Computed values

DFT (PBEsol) gives RbBaSrO6Br (#160) (on the lattice of RbBaSrO6I) (remark: doubtful) an average electronic part of the relative permittivity of 3.474 and a polarization-averaged long-wavelength refractive index of 1.864. DFT (PBEsol) predicts that Rb2HOCl (#11) has an average electronic part of the relative permittivity of 2.490 and a polarization-averaged long-wavelength refractive index of 1.578. SOGGA11 predicts that AlInN2 (#115) (remark: doubtful) has an average electronic part of the relative permittivity of 6.103 and a polarization-averaged long-wavelength refractive index of 2.470. DFT (PBEsol) predicts that cadmium metastannate (#11) (remark: doubtful) has an average electronic part of the relative permittivity of 4.626 and a polarization-averaged long-wavelength refractive index of 2.151. DFT-LDA gives CaOF (#12) an average electronic part of the relative permittivity of 2.752 and a polarization-averaged long-wavelength refractive index of 1.659. r2SCAN meta-GGA gives LuIn2AuO6 (P-1) an average electronic part of the relative permittivity of 5.279 and a polarization-averaged long-wavelength refractive index of 2.298. DFT (PBEsol) predicts that Cs2SrGe2Se2S2 (#12) (on the lattice of Cs2SrSn2Se2S2) (remark: doubtful) has an average electronic part of the relative permittivity of 6.077 and a polarization-averaged long-wavelength refractive index of 2.465. DFT (PBEsol) gives Ba2La2O2S3 (#12) an average electronic part of the relative permittivity of 5.180 and a polarization-averaged long-wavelength refractive index of 2.276. r2SCAN meta-GGA gives PbGe2Te3 (Cm) (-2% biaxial strain in the (001) plane) (remark: doubtful) an average electronic part of the relative permittivity of 21.19 and a polarization-averaged long-wavelength refractive index of 4.604. DFT (PBEsol) predicts that CsI2Cl (#166) has an average electronic part of the relative permittivity of 4.874 and a polarization-averaged long-wavelength refractive index of 2.208. DFT (PBEsol) gives RbKZn2Sb2 (#164) (remark: doubtful) an average electronic part of the relative permittivity of 15.02 and a polarization-averaged long-wavelength refractive index of 3.876. PBEsol+D3(BJ) gives Mg3PI3 (#6) an average electronic part of the relative permittivity of 4.424 and a polarization-averaged long-wavelength refractive index of 2.103. AK13 gives ThOsH6 (#166) (at 6 GPa) an average electronic part of the relative permittivity of 7.849, a polarization-averaged long-wavelength refractive index of 2.802 and a birefringence (ne − no) of 0.081. r2SCAN+D3(BJ) gives RbK2LaBr6 (#146) (-0.5% biaxial strain in the (0001) plane) an average electronic part of the relative permittivity of 2.551, a polarization-averaged long-wavelength refractive index of 1.597 and a birefringence (ne − no) of -0.001. AK13 gives Ag2CdZrO4 (I-4) an average electronic part of the relative permittivity of 3.852 and a polarization-averaged long-wavelength refractive index of 1.963. DFT (PBEsol) predicts that orthorhombic CsPbBr3 (Pnma) has an average electronic part of the relative permittivity of 4.086 and a polarization-averaged long-wavelength refractive index of 2.021. r2SCAN meta-GGA predicts that Ag2Ga2SSe3 (#5) (remark: doubtful) has an average electronic part of the relative permittivity of 7.314 and a polarization-averaged long-wavelength refractive index of 2.704. DFT-LDA predicts that Na3AgCl3Br (Pm-3m) has an average electronic part of the relative permittivity of 3.401, a polarization-averaged long-wavelength refractive index of 1.844 and a birefringence (ne − no) of 0.000. r2SCAN+D3(BJ) predicts that LiC2HO2 (#2) has an average electronic part of the relative permittivity of 2.656 and a polarization-averaged long-wavelength refractive index of 1.630. DFT (PBEsol) predicts that Al3AsSb2 (#119) (remark: doubtful) has an average electronic part of the relative permittivity of 11.62, a directionally averaged lattice thermal conductivity κL at 300 K of 28.07 W/(m K), a κL perpendicular to c at 300 K of 30.71 W/(m K), a directionally averaged lattice thermal conductivity at 300 K without isotope scattering of 28.56 W/(m K) and a polarization-averaged long-wavelength refractive index of 3.410. r2SCAN+D3(BJ)-ATM gives La2HfZrO7 (Cm) (at 5 GPa) an average electronic part of the relative permittivity of 4.808 and a polarization-averaged long-wavelength refractive index of 2.193. DFT (PBEsol) gives orthorhombic calcium fluoride an average electronic part of the relative permittivity of 2.480 and a polarization-averaged long-wavelength refractive index of 1.575. Measurements on CaF2 (Fm-3m) find an electronic permittivity of 2.05 and a refractive index of 1.43 (mean index). r2SCAN meta-GGA predicts that InSnI2Br (#8) has an average electronic part of the relative permittivity of 6.258 and a polarization-averaged long-wavelength refractive index of 2.502. DFT (PBEsol) gives SrTa2S6 (#162) an average electronic part of the relative permittivity of 9.688 and a polarization-averaged long-wavelength refractive index of 3.113. DFT (PBEsol) predicts that BaMg2Bi2O8 (#148) (remark: doubtful) has an average electronic part of the relative permittivity of 5.124 and a polarization-averaged long-wavelength refractive index of 2.264. r2SCAN meta-GGA predicts that Y2In2Se3S3 (#1) has an average electronic part of the relative permittivity of 7.434 and a polarization-averaged long-wavelength refractive index of 2.727. r2SCAN+D3(BJ)-ATM gives Fr2LaInI6 (#225) an average electronic part of the relative permittivity of 3.844, a polarization-averaged long-wavelength refractive index of 1.960 and a birefringence (ne − no) of 0.000. DFT (PBEsol) predicts that Cu2Al2Se3Te (#5) (remark: doubtful) has an average electronic part of the relative permittivity of 8.958 and a polarization-averaged long-wavelength refractive index of 2.993. DFT (PBEsol) gives BaCa3H4N4 (#107) an average electronic part of the relative permittivity of 4.957, a polarization-averaged long-wavelength refractive index of 2.227 and a birefringence (ne − no) of -0.106. r2SCAN meta-GGA gives Ag2CaPbCl6 (#146) an average electronic part of the relative permittivity of 3.555, a polarization-averaged long-wavelength refractive index of 1.885 and a birefringence (ne − no) of -0.019. r2SCAN meta-GGA gives MgBe2Se3 (Cc) an average electronic part of the relative permittivity of 5.153 and a polarization-averaged long-wavelength refractive index of 2.270. DFT (PBEsol) gives HgMg3STe3 (#156) (remark: doubtful) an average electronic part of the relative permittivity of 7.287 and a polarization-averaged long-wavelength refractive index of 2.700.